First-principles data

At the DFT (PBEsol) level, Cl substituting for O (next to 2 Hf) in Ba2HfZrO6 (P4/mmm) (1 in 18) shows a substitution energy of 4.44 eV.
According to DFT (PBE), a CuSi2P3(11-20) slab (#156) (film 5.6 angstroms in thickness) has a density of states N(E) averaged over approximately EF ± 0.2 eV of 0.457 states/eV per atom.
At the DFT (PBEsol) level, a (110) slab of NbN (niobium nitride) (#109) (film 5.1 angstroms in thickness) shows a conduction band minimum below the vacuum level of 2.94 eV.
According to DFT (PBE), Sc_Ti (next to 5 Ge, 5 Si and 4 Ti) in TiGeSi (#3) (x_Sc = 8.33%) has a unit cell dimension a of 4.944 angstrom, a lattice parameter b of 8.502 angstrom, a cell length c of 5.024 angstrom, a ⟨d⟩ from the doped site to its 14 NNs of 2.937 angstrom and an atomic volume change ΔΩ/Ω0 of 1.224 %.
According to PBE+U, a ramsdellite manganese dioxide(100) slab (film 13.6 angstroms in thickness) (remark: not the ground state) has a highest spin moment of any atom of 3.227 μB.
According to DFT (r2SCAN), a Ti2HfCN2(110) slab (#139) (film 6.6 angstroms in thickness) has a density of states N(E) averaged over approximately EF ± 0.2 eV of 0.273 states/eV per atom.
At the DFT (PBEsol) level, Ga_Co in CoNi2Al3 (#164) (1/6 substitution) shows a density of states N(E) averaged over approximately EF ± 0.4 eV of 0.508 states/eV per atom.
According to PBE+D3, P_S (site 2 of 3) in Cd6S5Se (#164) (1/15 substitution) (remark: doubtful) has a density of states N(E) averaged over approximately EF ± 0.4 eV of 0.182 states/eV per atom.
At the DFT-LDA level, PtSiCSn (R3m) shows a density of states N(E) averaged over approximately EF ± 0.4 eV of 0.321 states/eV per atom.
According to DFT (PBEsol), a TiIn(110) slab (#123) (film 8.4 angstroms in thickness) has an E_surf of 1.42 J/m^2.
At the DFT (PBEsol) level, CdHgZn3S5 (R3m) shows a unit cell dimension a of 3.909 angstrom, a cell length c of 48.68 angstrom, a ρ_calc of 5.178 g/cm3, a mean nearest-neighbor separation of 2.373 angstrom and a minimum interatomic distance of 2.307 angstrom.
According to DFT-LDA, a hexagonal molybdenum phosphide(11-20) slab (film 9.6 angstroms in thickness) has an E_vac − EF of 4.80 eV.
At the MACE-MPA-0 (machine-learned potential) level, Ag6AlIn5O12 (#162) shows a Hill-averaged shear modulus GH of 36.37 GPa, a Hill Young's modulus EH of 98.09 GPa, a highest zone-center phonon frequency of the computed cell of 583.3 cm-1, an energy relative to the composition-weighted average of AgInO2 and AgAlO2 in their P63/mmc forms of 19.07 meV atom⁻¹, a Poisson's ratio from the Hill-averaged bulk and shear moduli of 0.348 and an isotropic aggregate VP of 4.809 km/s.
At the PET-MAD-S 1.6 (machine-learned potential) level, FeB-type HfSi (Pnma) shows a ΔEf of -0.86 eV atom⁻¹. In experiments on it, the formation enthalpy is -34 kcal/mol, or -0.737 eV/atom (298 K, listed as formation energy).
At the DFT (PBE) level, a (110) film of BSb (about 8 Å thick) shows a conduction band minimum below the vacuum level of 4.55 eV.
According to DFT (PBEsol), CsBi2 (Fd-3m) (remark: doubtful) has a density of states N(E) averaged over approximately EF ± 0.4 eV of 0.601 states/eV per atom.
At the DFT (PBE) level, neutral C_i in TiWAl6 (#12) (24 atoms per supercell) shows a density of states N(E) averaged over approximately EF ± 0.4 eV of 0.320 states/eV per atom.
According to DFT (PBEsol), Ni_Cu in NbCu2 (#227) (1/16 substitution) has a density of states N(E) averaged over approximately EF ± 0.4 eV of 1.291 states/eV per atom.
According to DFT (PBEsol), a Li3AlGa2O6(100) slab (#12) (film 12.6 angstroms in thickness) has a VBM depth below vacuum of 5.20 eV.
According to DFT-LDA, a BaSrCuO2Br(11-20) slab (#160) (film 6.1 angstroms in thickness) has a VBM depth below vacuum of 3.22 eV.
According to DFT (PBE), neutral N_i in ordered Hf0.5Zr0.5CuSi2 (#99) (supercell size: 32 atoms, reference: pure elements) has an E_f of 0.39 eV.
According to DFT (r2SCAN), a tetragonal cesium superoxide(100) slab (film 6.7 angstroms in thickness) has an E_vac − EF of 3.88 eV.
At the DFT (PBEsol) level, a MoRu(11-20) slab (#187) (film 8.2 angstroms in thickness) shows a mean nearest-neighbor separation of 2.570 angstrom, a film thickness t from the outermost nuclear positions of 6.590 angstrom and a minimum interatomic distance of 2.535 angstrom.
At the DFT (PBEsol) level, the (11-20) surface of GaAlP2 (P3m1) (5.8 Å film) shows a conduction band minimum below the vacuum level of 4.62 eV.
According to DFT (PBE), ordered Ta0.5Nb0.5C (#187) has a density of states N(E) averaged over approximately EF ± 0.2 eV of 0.841 states/eV per atom, a Fermi-surface average of vF of 3.289 10⁵ m/s, a Hill-averaged shear modulus GH of 118.5 GPa, a Hill Young's modulus EH of 311.8 GPa, a single-crystal elastic constant C11 of 481.8 GPa and a single-crystal elastic constant C12 of 175.1 GPa.
At the PBEsol+D3 level, Ga10AlSbP12 (P1) (remark: doubtful: the gap is so narrow that the bands may be inverted) shows a directionally averaged hole effective mass (harmonic mean) of 0.793 m0.
According to WC, a zinc-blende aluminum phosphide(110) slab (film 9.7 angstroms in thickness) (remark: doubtful: it includes the strain energy of another functional's geometry) has an E_surf of 1.05 J/m^2.
At the DFT (PBEsol) level, rutile molybdenum dioxide shows a net spin moment of 0.62 Bohr magnetons per atom.
According to PET-OMat-S+D3(BJ) (machine-learned potential), neutral W_Mo in ordered W0.5Mo0.5S0.5Se1.5 (#156) (supercell size: 24 atoms, reference: pure elements) has an E_f of 0.29 eV.
At the PBE+D3(BJ) level, a sheet of MgSn5O6 (#25) (2-layer) (remark: doubtful) shows a VBM depth below vacuum of 3.92 eV.
At the PBEsol+D3(BJ) level, PbFCl-type calcium hydride bromide shows a computed minimum direct band gap of 3.796 eV.
At the WC level, Ga_Si in ordered Si0.5Ge0.5 (#166) (1/14 substitution) shows a computed width of the largest electronic gap close to EF of 0.216 eV and a computed gap between the highest occupied and lowest unoccupied levels of 0.000 eV. When Si0.5Ge0.5 (alloy, amorphous) is measured, the optical gap is 1.43 eV (film, hydrogenated a-Si,Ge:H, about 50 at.% Ge, magnetron sputtered, Tauc plot).